First-principles data

- amorphous indium gallium oxide with an atomic In:Ga ratio of 1:5, 14 O atoms (those within 4 Å of the defect) at an O vacancy holding one H (charge -1; as H on metal; the missing O was bonded to 1 In and 2 Ga; nearest metals Ga at 1.4 Å, Ga at 1.6 Å, In at 2.4 Å, Ga at 2.9 Å and Ga at 3.4 Å): r2SCAN (remark: not checked against measurements; a learned potential made the glass; metals trap two of the electrons, and in HSE06 such forms are almost never as stable as charge +1; without the cell's charged background, about 0.2 eV higher per unit of positive charge) mean initial-state O 1s binding-energy shift (relative to the same atoms without the defect) -0.12 eV
- am-In2O3, 11 O atoms (those within 4 Å of the defect) at an O vacancy (charge +2; the missing O was bonded to 3 In; nearest metals In at 2.3 Å, In at 2.4 Å, In at 3.3 Å, In at 3.4 Å and In at 4.0 Å): r2SCAN (remark: not checked against measurements; a learned potential made the glass; includes a lasting rearrangement of the glass; without the cell's charged background, about 0.2 eV higher per unit of positive charge) mean initial-state O 1s binding-energy shift (relative to the same atoms without the defect) 0.03 eV
- amorphous phase of In-Ga-Zn-O with 3:1:2 cation stoichiometry, 11 O atoms (those within 4 Å of the defect) at an O vacancy holding one H (charge +1; as H on metal; the missing O was bonded to 3 In and 1 Ga; nearest metals Ga at 1.9 Å, In at 2.2 Å, In at 2.3 Å, In at 2.7 Å and Zn at 3.0 Å): r2SCAN (remark: not checked against measurements; a learned potential made the glass; without the cell's charged background, about 0.2 eV higher per unit of positive charge) mean initial-state O 1s binding-energy shift (relative to the same atoms without the defect) 0.09 eV
- amorphous phase of In-Ga-Zn-O with 1:4:1 cation stoichiometry, 13 O atoms (those within 4 Å of the defect) at an O vacancy (charge 0; the missing O was bonded to 1 In, 2 Ga and 1 Zn; nearest metals Ga at 1.5 Å, Zn at 1.8 Å, In at 2.3 Å, Ga at 2.8 Å and Zn at 3.1 Å): r2SCAN (remark: not checked against measurements; a learned potential made the glass) mean initial-state O 1s binding-energy shift (relative to the same atoms without the defect) 0.05 eV
- a-InGaZnO4 at a low density of 5.24 g/cm³, 13 non-hydroxyl O atoms (those within 4 Å of the defect) at interstitial H (charge +1; as a hydroxyl; nearest metals Ga at 2.4 Å, Ga at 2.6 Å, In at 2.8 Å, In at 3.1 Å and Zn at 3.3 Å): r2SCAN (remark: not checked against measurements; a learned potential made the glass; includes a lasting rearrangement of the glass; without the cell's charged background, about 0.2 eV higher per unit of positive charge) mean initial-state O 1s binding-energy shift (relative to the same atoms without the defect) 0.17 eV
- amorphous indium gallium oxide with an atomic In:Ga ratio of 1:1, 14 O atoms (those within 4 Å of the defect) at an O vacancy holding one H (charge -1; as H on metal; the missing O was bonded to 3 In and 1 Ga; nearest metals Ga at 1.9 Å, In at 2.4 Å, In at 2.6 Å, In at 2.7 Å and In at 3.1 Å): r2SCAN (remark: not checked against measurements; a learned potential made the glass; it may ionize in a larger cell; metals trap two of the electrons, and in HSE06 such forms are almost never as stable as charge +1; includes a lasting rearrangement of the glass; without the cell's charged background, about 0.2 eV higher per unit of positive charge) mean initial-state O 1s binding-energy shift (relative to the same atoms without the defect) 0.21 eV
- amorphous indium gallium oxide with an atomic In:Ga ratio of 3:1, 16 non-hydroxyl O atoms (those within 4 Å of the defect) at two interstitial H from a split H2 (charge 0; as one H on metal and a hydroxyl; the metals nearest to either H are In at 1.9 Å, In at 2.4 Å, Ga at 2.4 Å, In at 2.5 Å and In at 2.9 Å): r2SCAN (remark: not checked against measurements; a learned potential made the glass) mean initial-state O 1s binding-energy shift (relative to the same atoms without the defect) 0.02 eV
- am-Ga2O3, 14 O atoms (those within 4 Å of the defect) at an O vacancy holding one H (charge +1; as H on metal; the missing O was bonded to 3 Ga; nearest metals Ga at 1.9 Å, Ga at 2.2 Å, Ga at 2.2 Å, Ga at 3.2 Å and Ga at 3.4 Å): r2SCAN (remark: not checked against measurements; a learned potential made the glass; without the cell's charged background, about 0.2 eV higher per unit of positive charge) mean initial-state O 1s binding-energy shift (relative to the same atoms without the defect) 0.08 eV
- amorphous phase of In-Ga-Zn-O with 1:2:1 cation stoichiometry, 11 non-hydroxyl O atoms (those within 4 Å of the defect) at interstitial H (charge -1; as a hydroxyl; nearest metals Ga at 2.4 Å, Ga at 2.4 Å, In at 2.8 Å, Ga at 2.9 Å and Ga at 3.0 Å): r2SCAN (remark: not checked against measurements; a learned potential made the glass; it may ionize in a larger cell; metals trap two of the electrons, and in HSE06 such forms are almost never as stable as charge +1; includes a lasting rearrangement of the glass; without the cell's charged background, about 0.2 eV higher per unit of positive charge) mean initial-state O 1s binding-energy shift (relative to the same atoms without the defect) 0.03 eV
- amorphous phase of In-Ga-Zn-O with 2:3:1 cation stoichiometry, 12 O atoms (those within 4 Å of the defect) at interstitial H (charge -1; as H on metal; nearest metals Ga at 1.7 Å, In at 2.2 Å, Ga at 2.8 Å, Zn at 2.9 Å and In at 3.0 Å): r2SCAN (remark: not checked against measurements; a learned potential made the glass; usually not the lowest form at this charge; includes a lasting rearrangement of the glass; without the cell's charged background, about 0.2 eV higher per unit of positive charge) mean initial-state O 1s binding-energy shift (relative to the same atoms without the defect) 0.08 eV
- amorphous gallium zinc oxide with an atomic Ga:Zn ratio of 1:1, 13 O atoms (those within 4 Å of the defect) at an O vacancy holding one H (charge -1; as H on metal; the missing O was bonded to 2 Ga and 1 Zn; nearest metals Ga at 1.8 Å, Ga at 1.8 Å, Zn at 2.4 Å, Zn at 3.0 Å and Zn at 3.3 Å): r2SCAN (remark: not checked against measurements; a learned potential made the glass; metals trap two of the electrons; without the cell's charged background, about 0.2 eV higher per unit of positive charge) mean initial-state O 1s binding-energy shift (relative to the same atoms without the defect) -0.15 eV
- amorphous phase of In-Ga-Zn-O with 1:1:2 cation stoichiometry, 20 non-hydroxyl O atoms (those within 4 Å of the defect) at an O vacancy holding two H (charge +2; as one H on metal and a hydroxyl; the missing O was bonded to 2 In and 2 Zn; nearest metals Zn at 1.9 Å, In at 2.2 Å, In at 2.5 Å, Zn at 2.6 Å and Ga at 3.3 Å): r2SCAN (remark: not checked against measurements; a learned potential made the glass; without the cell's charged background, about 0.2 eV higher per unit of positive charge) mean initial-state O 1s binding-energy shift (relative to the same atoms without the defect) 0.18 eV
- amorphous phase of In-Ga-Zn-O with 3:1:1 cation stoichiometry, 10 non-hydroxyl O atoms (those within 4 Å of the defect) at interstitial H (charge +1; as a hydroxyl; nearest metals In at 2.3 Å, In at 2.6 Å, In at 2.7 Å, In at 2.9 Å and In at 3.3 Å): r2SCAN (remark: not checked against measurements; a learned potential made the glass; includes a lasting rearrangement of the glass; without the cell's charged background, about 0.2 eV higher per unit of positive charge) mean initial-state O 1s binding-energy shift (relative to the same atoms without the defect) -0.18 eV
- amorphous indium zinc oxide with an atomic In:Zn ratio of 1:2, 12 O atoms (those within 4 Å of the defect) at an O vacancy (charge +2; the missing O was bonded to 1 In and 3 Zn; nearest metals Zn at 2.5 Å, In at 2.8 Å, Zn at 2.9 Å, Zn at 3.0 Å and Zn at 3.1 Å): r2SCAN (remark: not checked against measurements; a learned potential made the glass; without the cell's charged background, about 0.2 eV higher per unit of positive charge) mean initial-state O 1s binding-energy shift (relative to the same atoms without the defect) 0.12 eV
- amorphous indium gallium oxide with an atomic In:Ga ratio of 1:2, 20 non-hydroxyl O atoms (those within 4 Å of the defect) at an O vacancy holding two H (charge +2; as one H on metal and a hydroxyl; the missing O was bonded to 2 Ga; nearest metals Ga at 1.8 Å, Ga at 2.0 Å, Ga at 2.7 Å, In at 3.3 Å and In at 3.5 Å): r2SCAN (remark: not checked against measurements; a learned potential made the glass; without the cell's charged background, about 0.2 eV higher per unit of positive charge) mean initial-state O 1s binding-energy shift (relative to the same atoms without the defect) 0.16 eV
- amorphous phase of In-Ga-Zn-O with 2:1:3 cation stoichiometry, 10 O atoms (those within 4 Å of the defect) at interstitial H (charge -1; as H on metal; nearest metals Ga at 1.6 Å, Zn at 1.9 Å, Zn at 3.1 Å, In at 3.2 Å and In at 3.3 Å): r2SCAN (remark: not checked against measurements; a learned potential made the glass; usually not the lowest form at this charge; includes a lasting rearrangement of the glass; without the cell's charged background, about 0.2 eV higher per unit of positive charge) mean initial-state O 1s binding-energy shift (relative to the same atoms without the defect) 0.00 eV